We ran PBEsol on a (11-20) film of Cs4KH5 (about 9 Å thick (on the ordered crystal's own axes), with Li for the outermost Cs) and found that its electron affinity is 0.95 eV.
We ran LDA on Rb4Hg2O(0 1 0) surface (C2/m, #12) (slab thickness = 8.5 Å) (remark: doubtful: the cells may differ in a second way, such as a distortion that only some of them made, so their differences needn't come from the stated change) and found that its electron affinity is 2.02 eV.